Simulation summary

With revPBE+D3, we obtain for Ge substituting for Al in AlN (space group F-43m) (1 in 27) (remark: doubtful: it includes the strain energy of another functional's geometry) a substitution energy of 4.20 eV.
With DFT (r2SCAN), we obtain for the (100) face of rutile SnO2 (9.5 Å slab) an electron affinity of 6.41 eV. Experimentally, SnO2 (P42/mnm) has an electron affinity of 4.8 eV.